DFT results

rev-vdW-DF2 predicts that a Ta-for-W substitution in WSnSe$_{4}$ (space group P$\bar{6}$m2) (1 of 4 replaced) has a mean density of states in a window of roughly ±0.4 eV centred on E$_{F}$ of 0.376 states/eV per atom.